DFT results

| compound | space group | case | method | result |
|---|---|---|---|---|
| PdPtTe2 | P-3m1 | neutral interstitial N atom (N_i), supercell size: 36 atoms | DFT (PBEsol) | largest shift of a host atom 0.686 Å |
| ordered Cd0.5Zn0.5S (11-20) surface | R3m | slab thickness = 6.0 Å | DFT (PBE) | electron affinity 3.98 eV |